NaLiTi2O4 [C2/m], (010) surface, 5.8 Å film / PBEsol / surface energy 1.46 J/m2
C16 CuAl₂, (101) surface, t_film = 5.7 Å / PBE / surface energy 1.10 J/m2
NiMo [P4/nmm], (001) surface, t_film = 10.9 Å / PET-OMat-S (machine-learned potential) / surface energy 3.39 J/m2
Ni₂GeSi [Pmm2], (110) surface, t_film = 11.4 Å / PBE / surface energy 0.72 J/m2
ZnMgF₄ [Cmmm], (100) surface, t_film = 6.5 Å / LDA / surface energy 0.66 J/m2
BiCdS₂Br [C2/m], (100) surface, t_film = 13.3 Å / PBE / surface energy 0.29 J/m2
layered LiCoO2 [R-3m], (11-20) surface, 4.3 Å film / CHGNet 0.3.0 (machine-learned potential) / surface energy 0.78 J/m2
AlH3 [Pnnm], (010) surface, 11.0 Å film / revPBE+D3(BJ) / surface energy 0.75 J/m2